Simulation summary

optB86b-vdW gives monoclinic Ni7Zn3 (C2/m) (ISPIN = 1) (remark: doubtful: it includes the strain energy of another functional's geometry) an energy with respect to the ferromagnetically initialized state of 4.75 meV per Ni atom.

HSE06 hybrid DFT predicts that monoclinic K2NiPbO4 (P2/m) ((010)-layered antiferromagnetic order) (remark: doubtful: it includes the strain energy of another functional's geometry) has an energy with respect to the ferromagnetically initialized state of 1.59 meV per Ni atom.

r2SCAN meta-GGA gives tetragonal Pd3NiAu2 (P4/mmm) ((001)-layered antiferromagnetic order) (remark: doubtful: it includes the strain energy of another functional's geometry) an energy with respect to the ferromagnetically initialized state of 9.59 meV per Ni atom.

TM predicts that orthorhombic NiAg (Pmma) ((100)-layered antiferromagnetic order) (remark: doubtful: it includes the strain energy of another functional's geometry) has an energy with respect to the ferromagnetically initialized state of 11.21 meV per Ni atom.

r2SCAN meta-GGA predicts that rock salt NiO ((111)-layered antiferromagnetic order) (remark: doubtful: it includes the strain energy of another functional's geometry) has an energy with respect to the ferromagnetically initialized state of -196.4 meV per Ni atom.

HSE06 hybrid DFT gives L12 PtNi3 (Pm-3m) (no spin) (remark: doubtful: it includes the strain energy of another functional's geometry) an energy with respect to the ferromagnetically initialized state of 406.2 meV per Ni atom.

BLYP predicts that PdPtNi6 (P-6m2) (spins alternating (0001) planes) (remark: doubtful: it includes the strain energy of another functional's geometry) has an energy with respect to the ferromagnetically initialized state of 69.03 meV per Ni atom.

N12 gives tetragonal MgNi8 (I4/mmm) ((001)-layered antiferromagnetic order) (remark: doubtful: it includes the strain energy of another functional's geometry) an energy with respect to the ferromagnetically initialized state of 14.60 meV per Ni atom.

HISS predicts that Pt5Ni (P4/mmm) (no spin) (remark: doubtful: it includes the strain energy of another functional's geometry) has an energy with respect to the ferromagnetically initialized state of 1290 meV per Ni atom.

optPBE-vdW gives tetragonal Pt4Ni3Sn (I4/mmm) ((110)-layered antiferromagnetic order) (remark: doubtful: it includes the strain energy of another functional's geometry) an energy with respect to the ferromagnetically initialized state of 17.71 meV per Ni atom.

r2SCAN meta-GGA gives InNiF6 (R-3) (spins alternating (10-10) planes) (remark: doubtful: it includes the strain energy of another functional's geometry) an energy with respect to the ferromagnetically initialized state of 86.86 meV per Ni atom.

r2SCAN meta-GGA predicts that tetragonal Sr2NiO2Cl2 (I4/mmm) ((001)-layered antiferromagnetic order) (remark: doubtful: it includes the strain energy of another functional's geometry) has an energy with respect to the ferromagnetically initialized state of 7.13 meV per Ni atom.

r2SCAN meta-GGA predicts that tetragonal NiNbGe2 (P4/nmm) ((100)-layered antiferromagnetic order) (remark: doubtful: it includes the strain energy of another functional's geometry) has an energy with respect to the ferromagnetically initialized state of 31.19 meV per Ni atom.

DFT-LDA gives tetragonal MgNi2O4 (I4_1/a) (ISPIN = 1) (remark: doubtful: it includes the strain energy of another functional's geometry) an energy with respect to the ferromagnetically initialized state of 111.3 meV per Ni atom.

r2SCAN meta-GGA gives PtNi9 (P-6m2) (no spin) (remark: doubtful: it includes the strain energy of another functional's geometry) an energy with respect to the ferromagnetically initialized state of 115.9 meV per Ni atom.

HSE06 hybrid DFT predicts that Au3Ni5 (I-4m2) (no spin) (remark: doubtful: it includes the strain energy of another functional's geometry) has an energy with respect to the ferromagnetically initialized state of 514.4 meV per Ni atom.

DFT-LDA gives monoclinic PdNi3 (C2/m) (ISPIN = 1) (remark: doubtful: it includes the strain energy of another functional's geometry) an energy with respect to the ferromagnetically initialized state of 43.82 meV per Ni atom.

LDA (VWN) predicts that rhombohedral PtNi (R-3m) (ISPIN = 1) (remark: doubtful: it includes the strain energy of another functional's geometry) has an energy with respect to the ferromagnetically initialized state of 31.56 meV per Ni atom.

r2SCAN meta-GGA gives tetragonal Ni3Au4 (I4/mmm) ((100)-layered antiferromagnetic order) (remark: doubtful: it includes the strain energy of another functional's geometry) an energy with respect to the ferromagnetically initialized state of 37.98 meV per Ni atom.

DFT-LDA predicts that cubic CsRbCdNiF6 (F-43m) ((001)-layered antiferromagnetic order) (remark: doubtful: it includes the strain energy of another functional's geometry) has an energy with respect to the ferromagnetically initialized state of -19.21 meV per Ni atom.

HISS predicts that tetragonal Pt4AuNi5 (P4/mmm) (ISPIN = 1) (remark: doubtful: it includes the strain energy of another functional's geometry) has an energy with respect to the ferromagnetically initialized state of 911.7 meV per Ni atom.

MS0 gives monoclinic K4NiO4 (C2/m) (ISPIN = 1) (remark: doubtful: it includes the strain energy of another functional's geometry) an energy with respect to the ferromagnetically initialized state of 919.1 meV per Ni atom.

HSE06 hybrid DFT predicts that tetragonal LaNi2S4 (I4_1/a) ((001)-layered antiferromagnetic order) (remark: doubtful: the cells may differ in a second way, such as a distortion that only some of them made, so their differences needn't come from the stated change) has an energy with respect to the ferromagnetically initialized state of -123.4 meV per Ni atom.

r2SCAN meta-GGA predicts that tetragonal ScPd2Ni (P4/mmm) ((110)-layered antiferromagnetic order) (remark: doubtful: it includes the strain energy of another functional's geometry) has an energy with respect to the ferromagnetically initialized state of 14.04 meV per Ni atom.